* 3C-SiC (F-43m), hydrogen-vacancy pair (H_i–Vac_Si), 3C polytype, charge 0, spin 3/2, about C3v symmetry, nucleus: C with 1 H at 1.10 Å and 3 Si at 1.87 Å, 3.34 Å from the atom with the most spin: HSE06 hybrid DFT (remark: a state with opposed spins is lower; not HSE06's ground state) ¹³C isotropic hyperfine parameter a_iso 5.93 MHz, b(¹³C) (where A∥ = a + 2b) 1.77 MHz, N↑ − N↓ in the atom's Voronoi cell 0.040 electrons, local s-channel spin population (PAW-sphere projection) 0.004 electrons, PAW-sphere p spin population of the atom 0.032 electrons